Simulation summary

At the PBEsol level, CoPdGeSi3 (space group R3m) shows an enthalpy of formation of -0.39 eV/atom.